{"compound": "amorphous Ga-Zn oxide (Ga:Zn = 2:1)", "system": "Zn atom (bonded to 4 O; 3.46 Å from the defect) at interstitial H (charge -1; as a hydroxyl; nearest metals Ga at 2.4 Å, Zn at 2.7 Å, Ga at 2.7 Å, Ga at 3.0 Å and Zn at 3.1 Å)", "method": "HSE06 on r2SCAN geometries", "remark": "such values missed their lab check; a learned potential made the glass; metals trap two of the electrons", "quadrupole coupling C_Q of ⁶⁷Zn [MHz]": 23.9}
{"compound": "amorphous In-Zn mixed oxide with a molar In-to-Zn ratio of 1:3", "system": "Zn atom (bonded to 4 O; 3.21 Å from the defect) at an O vacancy holding one H (charge +1; as H on metal; the missing O was bonded to 1 In and 3 Zn; nearest metals Zn at 1.7 Å, Zn at 2.2 Å, In at 2.2 Å, Zn at 2.5 Å and Zn at 3.2 Å)", "method": "HSE06 on r2SCAN geometries", "remark": "such values missed their lab check; a learned potential made the glass", "quadrupole coupling C_Q of ⁶⁷Zn [MHz]": 25.6}
{"compound": "a-InGaZnO (In:Ga:Zn = 1:1:4)", "system": "Zn atom (bonded to 4 O; 4.00 Å from the defect) at an O vacancy with one H 4.2 Å away (charge -1; as H on metal; the missing O was bonded to 1 In and 3 Zn; the metals nearest to the vacant site are Ga at 1.5 Å, In at 1.8 Å, Zn at 2.5 Å, Zn at 2.6 Å and Zn at 3.3 Å)", "method": "HSE06 on r2SCAN geometries", "remark": "such values missed their lab check; a learned potential made the glass; metals trap two of the electrons, and in HSE06 such forms are almost never as stable as charge +1", "quadrupole coupling C_Q of ⁶⁷Zn [MHz]": 16.3}
{"compound": "amorphous Ga-Zn mixed oxide with a molar Ga-to-Zn ratio of 1:5", "system": "Zn atom (bonded to 4 O; 3.88 Å from the defect) at interstitial H (charge -1; as H on metal; nearest metals Zn at 1.6 Å, Ga at 2.6 Å, Zn at 2.7 Å, Zn at 3.0 Å and Ga at 3.0 Å)", "method": "HSE06 on r2SCAN geometries", "remark": "such values missed their lab check; a learned potential made the glass; usually not the lowest form at this charge; includes a lasting rearrangement of the glass", "quadrupole coupling C_Q of ⁶⁷Zn [MHz]": 28.1}
{"compound": "amorphous Ga-Zn mixed oxide with a molar Ga-to-Zn ratio of 1:1", "system": "Zn atom (bonded to 4 O; 2.68 Å from the defect) at interstitial H (charge +1; as a hydroxyl; nearest metals Zn at 2.4 Å, Zn at 2.4 Å, Zn at 2.4 Å, Zn at 2.7 Å and Ga at 2.7 Å)", "method": "HSE06 on r2SCAN geometries", "remark": "such values missed their lab check; a learned potential made the glass", "quadrupole coupling C_Q of ⁶⁷Zn [MHz]": -29.3}
{"compound": "amorphous In-Zn oxide (In:Zn = 1:2)", "system": "Zn atom (bonded to 4 O at 1.96 to 2.02 Å), defect-free, quenched sample 6", "method": "r2SCAN with semicore states", "remark": "such values missed their lab check; a learned potential made the glass", "quadrupole coupling C_Q of ⁶⁷Zn [MHz]": 28.8}
{"compound": "amorphous In-Zn mixed oxide with a molar In-to-Zn ratio of 1:5", "system": "Zn atom (bonded to 4 O; 3.52 Å from the defect) at interstitial H (charge -1; as H on metal; nearest metals In at 1.8 Å, Zn at 2.7 Å, In at 2.8 Å, Zn at 2.9 Å and Zn at 2.9 Å)", "method": "r²SCAN", "remark": "such values missed their lab check; a learned potential made the glass; usually not the lowest form at this charge; includes a lasting rearrangement of the glass", "quadrupole coupling C_Q of ⁶⁷Zn [MHz]": 13.9, "field-gradient asymmetry η": 0.70}